Within r²SCAN+U, Mo3Ca2O8 in No. 2 (at 300 K) is found to have a phonon thermal conductivity along the a axis of 7.0 W/(m·K), a κ_L along b of 9.7 W/(m·K) and a lattice thermal conductivity along the c axis of 6.9 W/(m·K). RuY2O6 in No. 14 (at 600 K) was studied in DFT-r2SCAN, where its lattice thermal conductivity κ_L equals 1.8 W/(m·K), its phonon thermal conductivity of the isotopically pure crystal equals 1.8 W/(m·K), its phonon thermal conductivity for a grain size of 100 nm equals 1.5 W/(m·K), its lattice thermal diffusivity equals 0.60 mm²/s, its heat capacity at constant volume (C_v) equals 3.02 MJ/(m³ K) and its heat-capacity-weighted mean anharmonic linewidth relative to frequency (%) equals 6.8. Within DFT-r2SCAN, Ba3(AsO4)2 in R-3m (at 300 K) is found to have a lattice thermal conductivity κ_L of 1.4 W/(m·K), a phonon thermal conductivity of the isotopically pure crystal of 1.4 W/(m·K), a phonon thermal conductivity for a grain size of 100 nm of 1.2 W/(m·K), a lattice thermal diffusivity of 0.70 mm²/s, a heat capacity at constant volume (C_v) of 2.06 MJ/(m³ K) and a heat-capacity-weighted mean anharmonic linewidth relative to frequency (%) of 4.9. Mn3K2Te4 in No. 72 (at 300 K) was studied in r²SCAN+rVV10, where its lattice thermal conductivity κ_L equals 0.84 W/(m·K), its phonon thermal conductivity of the isotopically pure crystal equals 0.84 W/(m·K), its phonon thermal conductivity for a grain size of 100 nm equals 0.67 W/(m·K), its lattice thermal diffusivity equals 0.65 mm²/s, its heat capacity at constant volume (C_v) equals 1.28 MJ/(m³ K) and its heat-capacity-weighted mean anharmonic linewidth relative to frequency (%) equals 3.2. Within DFT-r2SCAN, Ni4B3 in No. 62 (at 600 K) (remark: metallic, and in good metals electrons carry most of the heat; the lattice part leaves out scattering by electrons, so may be too high) is found to have a lattice thermal conductivity κ_L of 4.1 W/(m·K), a phonon thermal conductivity of the isotopically pure crystal of 4.1 W/(m·K), a phonon thermal conductivity for a grain size of 100 nm of 3.3 W/(m·K), a lattice thermal diffusivity of 0.87 mm²/s, a heat capacity at constant volume (C_v) of 4.69 MJ/(m³ K) and a heat-capacity-weighted mean anharmonic linewidth relative to frequency (%) of 3.7. Within r²SCAN+U, AlCrGeO6 in P42nm (at 600 K) is found to have a phonon thermal conductivity along the a axis of 6.5 W/(m·K), a κ_L along b of 6.5 W/(m·K) and a lattice thermal conductivity along the c axis of 8.2 W/(m·K). Within DFT-r2SCAN, LiSrP in P63/mmc (at 600 K) is found to have a lattice thermal conductivity κ_L of 1.7 W/(m·K), a phonon thermal conductivity of the isotopically pure crystal of 1.8 W/(m·K), a phonon thermal conductivity for a grain size of 100 nm of 1.4 W/(m·K), a lattice thermal diffusivity of 0.96 mm²/s, a heat capacity at constant volume (C_v) of 1.81 MJ/(m³ K) and a heat-capacity-weighted mean anharmonic linewidth relative to frequency (%) of 5.1. melilite-type CoBa2Ge2O7 (at 300 K) was studied in r²SCAN+U, where its lattice thermal conductivity κ_L equals 2.1 W/(m·K), its phonon thermal conductivity of the isotopically pure crystal equals 2.2 W/(m·K), its phonon thermal conductivity for a grain size of 100 nm equals 1.5 W/(m·K), its lattice thermal diffusivity equals 1.1 mm²/s, its heat capacity at constant volume (C_v) equals 1.99 MJ/(m³ K) and its heat-capacity-weighted mean anharmonic linewidth relative to frequency (%) equals 3.2. AgGa5Se8 in P-42m (at 300 K) was studied in r²SCAN+rVV10, where its lattice thermal conductivity κ_L equals 3.0 W/(m·K), its phonon thermal conductivity of the isotopically pure crystal equals 3.0 W/(m·K), its phonon thermal conductivity for a grain size of 100 nm equals 1.9 W/(m·K), its lattice thermal diffusivity equals 1.9 mm²/s, its heat capacity at constant volume (C_v) equals 1.60 MJ/(m³ K) and its heat-capacity-weighted mean anharmonic linewidth relative to frequency (%) equals 1.6. ScVSbO6 in C2/c (at 300 K) was studied in r²SCAN+U, where its phonon thermal conductivity along the a axis equals 7.2 W/(m·K), its κ_L along b equals 6.1 W/(m·K) and its lattice thermal conductivity along the c axis equals 5.4 W/(m·K). AlSe in P-6m2 (at 300 K) was studied in r²SCAN+rVV10, where its phonon thermal conductivity along the a axis equals 35 W/(m·K), its κ_L along b equals 35 W/(m·K) and its lattice thermal conductivity along the c axis equals 2.0 W/(m·K). Within DFT-r2SCAN, KNaLaTaO5 in P4/nmm (at 300 K) is found to have a lattice thermal conductivity κ_L of 2.6 W/(m·K), a phonon thermal conductivity of the isotopically pure crystal of 2.6 W/(m·K), a phonon thermal conductivity for a grain size of 100 nm of 2.0 W/(m·K), a lattice thermal diffusivity of 1.2 mm²/s, a heat capacity at constant volume (C_v) of 2.19 MJ/(m³ K) and a heat-capacity-weighted mean anharmonic linewidth relative to frequency (%) of 3.6. Within r²SCAN+rVV10, MnKAs in No. 129 (at 300 K) is found to have a phonon thermal conductivity along the a axis of 7.3 W/(m·K), a κ_L along b of 7.3 W/(m·K) and a lattice thermal conductivity along the c axis of 2.2 W/(m·K). Within r²SCAN+rVV10, MnS2 in No. 164 (at 300 K) is found to have a phonon thermal conductivity along the a axis of 59 W/(m·K), a κ_L along b of 59 W/(m·K) and a lattice thermal conductivity along the c axis of 3.2 W/(m·K). Within DFT-r2SCAN, WO3 in No. 19 (at 300 K) is found to have a lattice thermal conductivity κ_L of 7.8 W/(m·K), a phonon thermal conductivity of the isotopically pure crystal of 7.9 W/(m·K), a phonon thermal conductivity for a grain size of 100 nm of 6.4 W/(m·K), a lattice thermal diffusivity of 3.5 mm²/s, a heat capacity at constant volume (C_v) of 2.27 MJ/(m³ K) and a heat-capacity-weighted mean anharmonic linewidth relative to frequency (%) of 1.7. La3YSc4O12 in Pm (at 300 K) was studied in DFT-r2SCAN, where its lattice thermal conductivity κ_L equals 3.9 W/(m·K), its phonon thermal conductivity of the isotopically pure crystal equals 3.9 W/(m·K), its phonon thermal conductivity for a grain size of 100 nm equals 2.5 W/(m·K), its lattice thermal diffusivity equals 1.5 mm²/s, its heat capacity at constant volume (C_v) equals 2.56 MJ/(m³ K) and its heat-capacity-weighted mean anharmonic linewidth relative to frequency (%) equals 2.9.